Simulation summary

Crystal  Space group  System  Functional  Remark  Result
tetragonal chromium(II) bromide(001) slab  P4₂/mnm, tetragonal  9.4 Å film  PBEsol+U  doubtful: it includes the strain energy of another functional's geometry  surface energy σ 0.57 J/m2
monoclinic CsCaMnCl₆  C2, monoclinic  -  PBEsol+SOC  -  largest atomic spin magnetic moment 3.661 μB; magnitude of the largest atomic orbital magnetic moment 0.003 μB
hexagonal Co₅Al(10-10) slab  P-62m, hexagonal  11.2 Å film  HSE06  doubtful: it includes the strain energy of another functional's geometry  surface energy σ 1.19 J/m2
monoclinic TiWNi₂Si₂  P2₁/m, monoclinic  -  PBEsol  -  elastic Debye temperature θD 489.7 K